First-principles data

- orthorhombic Rb12Na5MoBi5Cl [Amm2, orthorhombic]: DFT-HSE06 theoretical band gap 0.53 eV
- rhombohedral In3TeSe3 [R-3, rhombohedral]: DFT-HSE06 theoretical band gap 0.00 eV